Calculated properties

K3SbO4 (P2/c) / PW91 (remark: doubtful: it includes the strain energy of another functional's geometry) / formation energy -1.56 eV atom⁻¹
Zn3SSe2 (R3) / PBE (remark: doubtful: it includes the strain energy of another functional's geometry) / formation energy -0.72 eV atom⁻¹
CuGaI4 (C2/m) / r2SCAN (remark: doubtful: it includes the strain energy of another functional's geometry) / formation energy -0.47 eV atom⁻¹
cotunnite-type ZrO2 (Pnma) / r2SCAN / formation energy -3.66 eV atom⁻¹; vs experiment: ZrO2 (phase not stated): formation enthalpy -1101 kJ/mol, or -3.804 eV/atom (298 K)
IrRhO4 (Cmmm) / PBE (remark: doubtful) / formation energy -0.84 eV atom⁻¹
LaYSc2O6 (R3) / PBEsol / formation energy -3.46 eV atom⁻¹
MgCdZnO3 (P3m1) / MACE-MPA-0 (machine-learned potential) / formation energy -1.77 eV atom⁻¹
W2ReMoS7Se (Pm) / optB88-vdW (remark: doubtful: it includes the strain energy of another functional's geometry) / formation energy -0.84 eV atom⁻¹